Simulation summary

Measurements on the (110) surface of InSb (F-43m) find an ionisation energy of 4.77 eV (single crystal, (110) face, photoelectric threshold). When the (110) zinc blende InSb surface (F4̄3m) (t_film = 7.0 Å) is calculated with PBEsol, the ionization energy is 4.54 eV.
We ran PET-OMAD-S (machine-learned potential) on Nb substituting for W in HfWO5 (Pmma) (1 in 4) and found that its substitutional energy is -0.29 eV.
We ran PBE on the point defect Zn_{P}⁰ in ZnSnPAs (R3m) (cell size N_atoms = 28) and found that its near-Fermi-level density of states (DOS, window half-width ≈ 0.4 eV) is 0.175 states/eV per atom.
When YAl₃N₄ (Pmmm) is calculated with r2SCAN, the calculated electronic band gap is 2.12 eV.